Crystal	Space group	Case	Theory	Calculated E$_g$ (direct) [eV]
monoclinic Al$_3$InN$_4$	Pm	+1% biaxial strain in the (010) plane	DD-RSH-CAM	3.676
Sr2Ca4TeSe5	C2	+1.12% shear strain between [100] and [010]	GW (G0W0 from r2SCAN)	4.195
rhombohedral Mg$_4$CdS$_2$Se$_3$	R3m	-	r2SCAN-L	2.483
Ruddlesden-Popper SnBa$_2$O$_4$	I4/mmm	+3% shear strain between [001] and [100]	GLLB-SC	5.662